Simulation summary

With MS0, we obtain for Cu1 Ir2 Ta1 (Fm-3m) a volume of 14 Å³/atom.

With DFT-PBEsol, we obtain for Cu2 Ga1 Mg1 (Fm-3m) a volume of 14 Å³/atom.

Calculations on Ta1 W1 (P21/m) with DFT (LDA) yield a volume of 16 Å³/atom.

Calculations on In3GaN4 (P-43m) with GFN1-xTB (tight binding) yield a volume of 16 Å³/atom.